Calculated properties

When the (111) surface of Ti4Ta5W4Al3 in Fm-3m is calculated with PBEsol, the surface formation energy is 2.72 J/m2.

When a (010) slab of AgCuZnSiS$_{4}$ in #14 is calculated with r2SCAN, the surface formation energy is 0.32 J/m2.

We ran r2SCAN on a (10-1) slab of Mg$_{5}$ZnO$_{6}$ in #12 and found that its surface formation energy is 1.04 J/m2.

We ran r2SCAN+rVV10 on a (221) slab of α-Se$_{4}$N$_{4}$ and found that its surface formation energy is 0.22 J/m2.

When a (001) slab of Ca$_{2}$Lu$_{3}$GaSi$_{2}$O$_{12}$ in #142 is calculated with r2SCAN, the surface formation energy is 1.55 J/m2.

We ran r2SCAN on a (110) slab of Ba$_{24}$RhN$_{7}$F$_{24}$ in #8 and found that its surface formation energy is 0.33 J/m2.

When the (011) surface of LuSc22MoSe24S24 in P1 is calculated with r2SCAN, the surface formation energy is 0.33 J/m2.

When the (001) surface of Hf2RuTe2 in I4/mmm is calculated with r2SCAN+rVV10, the surface formation energy is 0.28 J/m2.

We ran r2SCAN on the (100) surface of KGaTiO4 in I-4 and found that its surface formation energy is 0.80 J/m2.

We ran r2SCAN+rVV10 on a (100) slab of Na$_{3}$NbS$_{4}$ in #114 and found that its surface formation energy is 0.37 J/m2.

When the (001) surface of Ba2PdH4 in P1 is calculated with r2SCAN+rVV10, the surface formation energy is 0.68 J/m2.

We ran r2SCAN on a (211) slab of HfV$_{26}$ in #229 and found that its surface formation energy is 2.58 J/m2.